DFT results

Q: What does DD-PBE0 give for self-trapped holes (a peroxide at charge +2) in amorphous In-Ga oxide (In:Ga = 1:5) (in a few-Å radius around an O site at the VB edge (original nearest neighbors Ga 1.85 Å, Ga 1.90 Å, In 2.23 Å), E_F at the CB edge, perfect film as reference) (remark: a learned potential made the glass; not checked against measurements, and a related check on crystals missed; a single hole may be bound too weakly; one site in one model)?
A: The formation energy at charge +1 is 3.12 eV.

Task: estimate the HSE06 result for a substitutional Ti impurity at the Al site neighboring a H interstitial defect in aluminum nitride (charge -2, spin 1, about Cs symmetry, nucleus: Ti with 1 H at 1.76 Å and 4 N at 2.11 to 2.19 Å, part of the defect and with the most spin) (remark: transition-metal guests' couplings missed their lab check; much of the isotropic part may be the PAW potential's error; the orbital term is left out, and may be large).
Answer: ⁴⁷Ti hyperfine matrix eigenvalue with the smallest absolute value 27.9 MHz, principal value of A(⁴⁷Ti) with the second-largest magnitude 31.5 MHz, principal value of A(⁴⁷Ti) with the largest magnitude 33.1 MHz and core-polarization (CP) term of the ⁴⁷Ti contact hyperfine interaction 44.5 MHz

Q: What does LAK on r²SCAN geometries give for an In atom (bonded to 5 O; to 6 O without the defect; 2.35 Å from the defect) at an O vacancy (charge +2; the missing O was bonded to 2 In and 2 Zn; nearest metals Zn at 1.8 Å, Zn at 2.0 Å, In at 2.4 Å, In at 2.4 Å and Ga at 3.1 Å) in amorphous In-Ga-Zn oxide (In:Ga:Zn = 5:1:3) (remark: such values missed their lab check, which had only other elements; a learned potential made the glass; includes a lasting rearrangement of the glass)?
A: The ¹¹⁵In quadrupolar coupling constant C_Q is 220 MHz.

Task: estimate the PBEsol on HSE06 geometries result for a substitutional Al impurity at the Si site neighboring a Na interstitial defect in alpha-quartz silica [#154] (charge +1, spin 1/2, about C1 symmetry, nucleus: Si with 4 O at 1.60 to 1.62 Å, 3.57 Å from the atom with the most spin) (remark: HSE06, which gave the structure, may spread the hole too far).
Answer: net unpaired spin inside the atomic Voronoi polyhedron 0.000 electrons

Q: What does r²SCAN+rVV10 on r²SCAN geometries give for the recoil ejection of TiCl from the surface of (100) surface of TiN, initially bare, where 1.4 N per nm² are each replaced by 3 Cl (whole-group outward normal kick of TiCl (shared ligands counted), surface bonds 4 Ti-N + 3 Cl-Ti, Ti depth 2.53 Å below the highest atom, 0.71 nm² cell at 0 K) (remark: not checked against measurements)?
A: The unrelaxed removal energy of neutral TiCl (all atoms fixed) is 9.78 eV.

Q: What does r²SCAN+rVV10 give for layered hexagonal (held flat) ZnO with Cd on 25% of the cation sites (clamped to the wurtzite phase's (0001) plane at -3% biaxial strain, one quasi-random Zn36Cd12O48 cell)?
A: The average Bader charge of Zn is 1.26 e, the average Bader charge of Cd is 1.23 e and the average Bader charge of O is -1.25 e.

Task: estimate the PBEsol on r²SCAN geometries result for a substitutional Co impurity at the Au site in purple plague [#225] (Δμ_i ≤ 0 and vacancy E_f ≥ 0 as the only bounds on the rich limits, no limits from other compounds) (remark: not checked against measurements).
Answer: Co impurity formation energy in the Au-rich limit, referenced to bulk Co 0.27 eV and Co impurity formation energy in the Al-rich limit, referenced to bulk Co -1.08 eV

Q: What does r²SCAN+rVV10 on r²SCAN geometries give for one impact of a neutral 5 eV O atom on clean Cu(111) surface (0 K slab, normal-incidence trajectory whose line lies 0.71 Å and 1.90 Å from two Cu atoms at the top) (remark: not checked against measurements; one trajectory, not a mean)?
A: The net energy change after the O impact: relaxed slab with the O plus whatever left it at rest, minus pristine slab plus free O is -4.45 eV.

Task: estimate the B3LYP-D4/C-PCM result for Si–N bond cleavage in SiF3-NHSi(OH)3 (silicon nitride cluster model) via acid hydrolysis with aqueous H3O⁺ (3 additional explicit water molecules, 1 M etchant, associative mechanism) (remark: this method missed its lab check; ωB97M-V's Si-N barriers are far below those from measured etch rates).
Answer: increase in Gibbs energy at 25 °C across the pair of points setting the barrier in ωB97M-V 47.8 kJ mol⁻¹

Task: estimate the RPBE ΔSCF on r²SCAN+rVV10 geometries result for a W atom (in Cl3W; bonded to 3 Cl, and to 2 Si and 2 Ti of the surface) of reacted WCl6 (split into Cl3W (on Si and Ti) and 3 × Cl (on Ti)) on TiSi2(001) (Strukturbericht C54, clean surface) (surface coverage 0.64 nm⁻²) (remark: its lab check passed, but had no case like this; the thin slab distorts; the surface is metastable, as it has a lower form; its calibration, in a metal, may not carry over; other products may be lower; less sure for a transition metal in a compound).
Answer: W 4f7/2 binding energy (referenced to the Fermi level, calibrated to one measured line) 31.40 eV

Q: What does HSE06 on r²SCAN geometries give for an In atom (bonded to 5 O at 2.08 to 2.28 Å) in amorphous phase of In-Ga-Zn-O with 1:1:4 cation stoichiometry (undefected host, quenched structure no. 6) (remark: such values missed their lab check, which had only other elements; a learned potential made the glass)?
A: The ¹¹⁵In quadrupolar coupling constant C_Q is 188 MHz.

Q: What does r²SCAN-D4//ωB97X-D3(BJ) give for the gas-phase dissociative electron attachment e⁻ + Ga(NH2)(NHtBu)2 → Ga(NH2)(NHtBu) + NHtBu⁻ (remark: not checked against measurements)?
A: The thermodynamic energy threshold E_thr at 0 K is 2.65 eV.

Q: What does HSE06-D3(BJ) on r²SCAN+rVV10 geometries give for an antiparallel bilayer of MoGe2N4 midway between AbBcBbA BaAcAaB and AbBcBbA CbBaBbC stacking (site order: bottom to top, uppercase = anion) (remark: not checked against measurements; sensitive to the layer spacing, which this method didn't relax)?
A: The stacking energy relative to AbBcBbA BaAcAaB is 54.22 meV per unit cell.

Q: What does RPBE on rescaled r²SCAN geometries give for (100) cleavage with Cd replacing Mo atoms at the fracture plane in molybdenum [#229] (2.52 Cd atoms/nm² (1 per 4 primitive surface cells), charge-neutral supercell, cleaved between atomic layers 1.58 Å apart) (remark: the same calculation in r2SCAN missed its lab check; may be of another magnetic state)?
A: The change in relaxed cleavage energy per cadmium atom (energy of segregation from the crystal to the cleaved surface, negative means embrittlement) is -3.09 eV and the relative shift of the relaxed separation work from the pure-crystal value is -20.6 %.

Task: estimate the r²SCAN result for an In atom (bonded to 5 O; 3.51 Å from the defect) at an O vacancy (charge 0; the missing O was bonded to 4 Zn; nearest metals Zn at 1.2 Å, Zn at 1.5 Å, Zn at 2.6 Å, Zn at 3.0 Å and Zn at 3.0 Å) in amorphous In-Zn oxide (In:Zn = 1:3) (remark: not checked against measurements; a learned potential made the glass; it may ionize in a larger cell; includes a lasting rearrangement of the glass; with the core hole its sign may differ).
Answer: In 1s binding energy shift in the initial-state approximation, relative to the In mean in the pristine film 0.06 eV and defect-induced initial-state shift in the In 1s binding energy of the same atom -0.06 eV

Task: estimate the RPBE//rev-vdW-DF2 result for CH2C(CH2)NCHC* → CH2C(CH2)N* + CHC* on Si/NiSi2(111) (Si-terminated substrate, 15.6 added Si/nm²) (slab cell with a surface area of 1.15 nm²) (remark: the barrier may be too high, as the path starts above the reactants' lowest state; the surface itself rearranges).
Answer: change in apparent activation energy relative to the clean surface, both measured from the gas phase 0.52 eV